First-principles data

Compound & System & Functional & Remark & Result \\
\hline
CH$_{2}$C(O)CHCCHC* fragmentation step giving CCHCCHCO* + CH$_{2}$* on an Ir(111) slab & - & r²SCAN+rVV10//rev-vdW-DF2 & the same calculation in rev-vdW-DF2 missed its lab check & activation barrier from the adsorbed reactant 1.37 eV \\
elementary step SiFCH$_{3}$* + * → CH$_{3}$* + SiF* on Si-terminated TiSi$_{2}$(111) in the C54 phase & - & RPBE//rev-vdW-DF2 & the surface itself rearranges & activation barrier from the adsorbed reactant 1.38 eV \\
the reaction C2H4* → CH2CH* + H* on Rh(111) precovered with 4.0 C per nm² & 1.01 nm² cell & r²SCAN+rVV10//rev-vdW-DF2 & the same calculation in rev-vdW-DF2 missed its lab check on clean surfaces' barriers; the slab's lower magnetic state isn't used & activation barrier from the adsorbed reactant 0.57 eV; reverse activation barrier from the separately adsorbed products 0.45 eV; energy of the transition state less that on the clean surface, both relative to the gas 0.31 eV \\
CHNH$_{2}$(ads) → CHNH(ads) + H(ads) on the Ru(10-11) surface & - & r²SCAN+rVV10//rev-vdW-DF2 & the same calculation in rev-vdW-DF2 missed its lab check & activation barrier from the adsorbed reactant 0.68 eV \\
MoO(OH)Br$_{2}$(ads) → MoO$_{2}$Br$_{2}$(ads) + H(ads) on the Mo(321) surface & - & rev-vdW-DF2 & this method missed its lab check & activation barrier from the adsorbed reactant 0.55 eV \\
the reaction AlH2(acac)* → AlH2* + acac* on Al/Ni-terminated NiAl(110) & acac: acetylacetonate & RPBE//rev-vdW-DF2 & - & activation barrier from the adsorbed reactant 1.83 eV; energy of the transition state relative to the gas-phase reactant 0.79 eV \\
the reaction SiHI* → SiH* + I* on Mo/Si-terminated tetragonal MoSi2(110) & - & rev-vdW-DF2 & this method missed its lab check; the saddle is mainly another motion than the bond's breaking & activation barrier from the adsorbed reactant 0.17 eV \\